Computed values

With rev-vdW-DF2, we obtain for Ge in place of one Si atom 1.4 Å below the Si-terminated NiSi2(111) surface (remark: this method missed its lab check on pure metals) a substitution energy (Ge taken from solid Ge, Si returned to solid Si) of 0.53 eV and a segregation energy (from the like site 4.6 Å deep, negative if this site is favored) of 0.10 eV.
Calculations on a Rh atom occupying a Hf lattice site (Rh_Hf) in monoclinic hafnium dioxide (M_tot = 1 μ_B at q = 0, M_tot = 0 μ_B at q = -1) with DD-r²SCAN (remark: the host also self-traps holes; such values missed their lab check) yield a vertical emission energy if radiative (hole capture at charge -1) of 1.38 eV and a vertical photoionization energy (hole release from charge 0) of 3.04 eV.
With PBEsol ΔSCF on HSE06 geometries, we obtain for an As atom (bonded to 1 Ga at 2.47 Å, 1 As at 2.49 Å and 1 In at 2.65 Å; 2.3 Å from the defect's centre; 1.0 Å into the In0.5Ga0.5As from the interface) at a regular As-As bond with added H (charge +1; 1.4 Å into the In0.5Ga0.5As from the interface) in a stack of Al2O3/As-terminated In0.5Ga0.5As(001) (remark: atoms' shifts narrowly missed their lab check; one small model of the interface; the alloy is an ordered stand-in) a core-level As 3d binding-energy shift (relative to the same atom without the defect) of 0.11 eV, an initial-state part of the As 3d shift (relative to the same atom without the defect) of 0.08 eV and a final-state (screening) part of the As 3d shift (relative to the same atom without the defect) of 0.03 eV.
With detailed balance with unit sticking on r²SCAN+rVV10//rev-vdW-DF2, we obtain for SiH2I2 adsorbed on Si-terminated ZrSi2(021) (axes c < a < b) (remark: the same calculation in rev-vdW-DF2 missed its lab check on binding energies; some starts fell apart, so it may be short-lived) a log10 of the desorption rate constant in s⁻¹ (200 °C) of 10.4, a log10 of the desorption rate constant in s⁻¹ (300 °C) of 11.4 and a log10 of the desorption rate constant in s⁻¹ (400 °C) of 12.1.
With HSE06-D3(BJ)//r²SCAN+rVV10, we obtain for the reaction [C2H3O2]* + Ru(tmm)(CO)3 → [C2H3O2]Ru(tmm)(CO)2* + CO (Ru(tmm)(CO)3 = tricarbonyl(trimethylenemethane)ruthenium) at a full inhibitor layer of acetic acid (bound by AcOH + OH* → C2H3O2* + H2O; 3.4 per nm²) on amorphous SiO2 surface bearing 4.1 OH groups per nm² (surface cell area 1.45 nm²) (remark: not checked against measurements; an unconfirmed saddle; one patch of a glass that a learned potential made; the slab has a lower form) a transition-state energy (relative to the separated reactants) of 1.24 eV and an activation barrier (from the adsorbed state) of 1.89 eV.
With B2GP-PLYP-D3(BJ)//ωB97X-D3(BJ), we obtain for gaseous SiF4 (name: silicon tetrafluoride) a vertical ionization energy of 16.01 eV and an adiabatic ionization energy of 15.37 eV.
Calculations on an O atom (neighbours In at 2.04 Å (which has 6 O), In at 2.09 Å (5 O), In at 2.13 Å (6 O); 3.0 Å from the defect) at an O vacancy (charge +1; the missing O was bonded to 1 In and 2 Ga; nearest metals Ga at 1.7 Å, Ga at 2.2 Å, In at 2.2 Å, In at 3.2 Å and Ga at 3.2 Å) in amorphous In-Ga oxide (In:Ga = 3:1) with LAK on r²SCAN geometries (remark: a learned potential made the glass; this form is never the stable one in HSE06) yield a net s spin on the atom (in its PAW sphere) of 0.004 electrons and a net p spin on the atom (in its PAW sphere) of 0.049 electrons.
Calculations on the process e⁻ + Ru(C6H6)2 → Ru(C6H6)⁻ + C6H6 (DEA, gas phase) with ωB97M-V//ωB97X-D3(BJ) (remark: not checked against measurements) yield a thermochemical threshold energy at 0 K of 1.60 eV.
With HSE06 on r²SCAN geometries, we obtain for an O atom (bonded to 1 In and 3 Zn; 3.72 Å from the defect) at interstitial H (charge +1; as a hydroxyl; nearest metals Zn at 2.4 Å, Zn at 2.4 Å, Zn at 2.4 Å, In at 2.5 Å and In at 2.7 Å) in amorphous indium-zinc oxide (1:3 In:Zn) (remark: such values missed their lab check; a learned potential made the glass) a quadrupole coupling C_Q of ¹⁷O of 2.16 MHz.
With RPBE, we obtain for Re on a lattice site (Re_Ni) in fcc nickel a local moment on the solute of 0.1 μB and a change in the total moment from the defect of -2.4 μB.
With r²SCAN+rVV10, we obtain for a free-standing (110) film of 10 cation layers cut from zinc blende (F-43m) AlN (Miller indices referred to a 4.4 × 4.4 × 4.4 Å cell, 2×2 surface cell, 5 H2O adsorbed per 54 Å² cell on each surface) (remark: not checked against measurements) an effective coordination number in cation layer 1 (counted from the surface, mean of both faces) of 4.1, an effective coordination number in cation layer 2 (counted from the surface, mean of both faces) of 4.0, an effective coordination number in cation layer 3 (counted from the surface, mean of both faces) of 4.0, an effective coordination number in cation layer 4 (counted from the surface, mean of both faces) of 4.0 and an effective coordination number in cation layer 5 (counted from the surface, mean of both faces) of 4.0.
Calculations on the transfer of one N(CH3)2 group from adsorbed Al(N(CH3)2)2(acac) to the Al/Ni-terminated NiAl(110) surface to leave adsorbed Al(N(CH3)2)(acac) (acac: acetylacetonate) with harmonic transition-state theory on r²SCAN+rVV10//rev-vdW-DF2 (remark: the same calculation in rev-vdW-DF2 missed its lab check on barriers) yield a log10 of the forward rate constant in s⁻¹ (200 °C) of 10.7, a log10 of the forward rate constant in s⁻¹ (300 °C) of 11.1, a log10 of the forward rate constant in s⁻¹ (400 °C) of 11.4, a log10 of the backward rate constant in s⁻¹ (300 °C, per site at unit coverages) of 9.0 and a log10 of the reaction probability per collision from the gas (300 °C) of 0.0.